optPBE-vdW run on HfTiPt3 (Cmcm) (remark: doubtful: it includes the strain energy of another functional's geometry) finished: ΔH_mix relative to Hf₂Pt₃ (I4/mmm) and Ti₂Pt₃ (I4/mmm) = 7.766 meV per atom
vdW-DF3-opt2 run on (110)-oriented Ta₂CN surface (Cmc2₁, orthorhombic), 12.4 Å film finished: vacuum work function = 3.40 eV
DFT-PBEsol run on PbGe₃O₈ (P2, monoclinic) finished: bulk modulus B = 202 GPa
DFT-PBEsol run on (110)-oriented CoNi₂ surface (C2/c, monoclinic), 10.6 Å film finished: near-Fermi-level density of states (DOS, window half-width ≈ 0.2 eV) = 1.305 states/eV per atom, spin polarization near EF = -73.09 %, largest single-site spin moment (m_max) = 1.782 μB
r²SCAN+D4 run on (010)-oriented In₄HgSe₃ surface (Pmn2₁, orthorhombic), 8.0 Å film finished: theoretical energy band gap = 0.57 eV
HSEsol run on SrSc₂TiO₆ (Pmn2₁, orthorhombic), substitutional potassium on the strontium site (K_Sr), 1 in 4 finished: theoretical widest band gap in the vicinity of the Fermi level = 2.823 eV, theoretical HOMO-LUMO energy gap ΔEHL = 1.941 eV, net spin magnetization integrated over the cell = 1 μB, largest single-site spin moment (m_max) = 0.740 μB
DFT (r2SCAN) run on (010)-oriented W₂NiB₂ surface (Immm, orthorhombic), 6.8 Å film finished: E_surf = 3.30 J/m^2
DFT (LDA) run on (112̄0)-oriented UPt surface (R3̄m, rhombohedral), 8.5 Å film finished: near-Fermi-level density of states (DOS, window half-width ≈ 0.2 eV) = 2.517 states/eV per atom, spin polarization near EF = 14.81 %, largest single-site spin moment (m_max) = 1.341 μB
DFT-PBEsol run on Zr₂Sn (Pnma, orthorhombic), neutral zirconium self-interstitial (Zrᵢ), 24-atom cell finished: near-Fermi-level density of states (DOS, window half-width ≈ 0.4 eV) = 0.819 states/eV per atom
MACE-MPA-0 (machine-learned potential) run on SiSO (I212121) finished: average volume per atom = 18.6 Å3/atom
hybrid DFT (HSE06) run on Hf₂RuSi₂ (P4/mbm, tetragonal), neutral vacancy on the hafnium sublattice (V_Hf), 30-atom cell, from the pure elements (remark: doubtful: it includes the strain energy of another functional's geometry) finished: formation enthalpy = 4.30 eV
hybrid DFT (HSE06) run on Sc2PAs (P4/mmm), neutral H interstitial, 32-atom cell finished: near-Fermi-level density of states (DOS, window half-width ≈ 0.4 eV) = 0.110 states/eV per atom